At the r²SCAN with independent particles and HSE06's gap level, the manganese tungsten oxide Mn3WO6 in R-3 (gap: HSE06, wavelength: 589, thickness: 500) shows an absorption coefficient at 589 nm of 0.00 per μm, a limiting solar efficiency of a film 500 nm thick of 7.0 %, an electronic permittivity by independent particles of 5.49 and a Abbe number of 5.9.